When an O atom (bonded to 1 In, 2 Ga and 1 Zn; 3.12 Å from the defect) at interstitial H (charge -1; as H on metal; nearest metals In at 1.9 Å, In at 2.0 Å, Zn at 2.2 Å, Ga at 3.2 Å and Zn at 3.3 Å) in a-InGaZnO4 at a low density of 5.53 g/cm³ is calculated with r²SCAN (remark: such values missed their lab check; a learned potential made the glass; usually not the lowest form at this charge), the ¹⁷O NMR quadrupolar coupling parameter C_Q is 2.36 MHz and the electric field gradient asymmetry parameter is 0.21.